Sc8Si5C (I-4) by MS-PBEl (remark: doubtful: it includes the strain energy of another functional's geometry) -> formation enthalpy -0.59 eV per atom